Simulation summary

AlGa₂Y₂ in Immm, orthorhombic by r²SCAN -> ε′(633 nm) -0.53, imaginary part of the relative permittivity at 633 nm 17
ZnPt₃Ca₂ in R3̄m, rhombohedral by r²SCAN -> absolute value of eQV_zz/h at the zinc nucleus 21.9 MHz, highest ν_NQR(Zn) 6.56 MHz
In₂AgMg₆ in C2/m, monoclinic by r²SCAN -> bare conduction-electron plasma energy E_p 6.83 eV, lowest principal unscreened plasma frequency 6.46 eV, lowest bulk plasmon energy 11.03 eV, −Re(ε)/Im(ε) at a wavelength of 633 nm 1.7, solar energy absorption of an opaque layer 15 %, visible light transmission (VLT) through a 10 nm film 18 %
AlGa₂Au₄Ca in R3̄m, rhombohedral by r²SCAN -> calcium electric field gradient (V_zz) 0.18 ×10²¹ V/m², EFG asymmetry parameter η at the Ca site 0.00, absolute value of eQV_zz/h at the calcium nucleus 0.176 MHz, highest ν_NQR(Ca) 0.038 MHz, gallium electric field gradient (V_zz) 10.7 ×10²¹ V/m², EFG asymmetry parameter η at the Ga site 0.00
SnInPtCa in C2/m, monoclinic, 119Sn Mössbauer resonance by r²SCAN -> Sn IS vs. CaSnO₃ or SnO₂ 1.85 mm/s, Sn quadrupole splitting -1.06 mm/s, tin electric field gradient (V_zz) 12.7 ×10²¹ V/m², EFG asymmetry parameter η at the Sn site 0.20
C₁₄H₁₉NO₂ in P2₁, monoclinic by r²SCAN+rVV10 -> mean C Bader volume 9.7 Å³, mean H Bader volume 6.2 Å³, mean O Bader volume 16.5 Å³, mean N Bader volume 14.0 Å³
Pt₃Ru₄Ni₂ in C2/m, monoclinic by r²SCAN -> formation energy per atom 0.0 eV/atom
UYSr₂S₆ in P2₁/c, monoclinic by r²SCAN+rVV10 shifted to the HSE06 gap -> theoretical excess of the optical onset over the energy gap 0.58 eV, direct absorption onset at α = 10 μm⁻¹ 3.40 eV, α_dir(589 nm) 0.00 per μm, ideal solar cell efficiency for a 0.5 μm thick absorber with direct absorption only 2.9 %
Hf2AlGe in P21/m by r²SCAN -> (ρλ)_max (worst transport axis) 29.7 ×10⁻¹⁶ Ω m²
Ru₄TaSc₃ in I4/mmm, tetragonal by r²SCAN -> absolute value of eQV_zz/h at the ruthenium nucleus 6.35 MHz, highest ν_NQR(Ru) 1.85 MHz
C₁₅H₁₂Br₂N₂O₃ in Cc, monoclinic by HSE06 -> theoretical energy band gap 3.2 eV
Ru₃Mo in Pmm2, orthorhombic by r²SCAN -> interband part of Im ε(ω) at a photon energy of 0.5 eV 127, interband part of Im ε(ω) at a photon energy of 0.75 eV 62, interband part of Im ε(ω) at a photon energy of 1 eV 58, interband part of Im ε(ω) at a photon energy of 1.25 eV 49, interband part of Im ε(ω) at a photon energy of 1.5 eV 46, interband part of Im ε(ω) at a photon energy of 2 eV 43
Mg₃K₂Cl₈ in C2/m, monoclinic by r²SCAN+rVV10 -> electron effective mass m* 0.44 m0
AlCoFe₂ in P4mm, tetragonal by r²SCAN -> mass density 6.95 g/cc
CoMg₂Sc in P4mm, tetragonal by r²SCAN -> absolute value of eQV_zz/h at the cobalt nucleus 27.8 MHz, highest ν_NQR(Co) 5.95 MHz
Al₆Cu₃Rh in Pnnm, orthorhombic by r²SCAN -> theoretical energy band gap 0.0 eV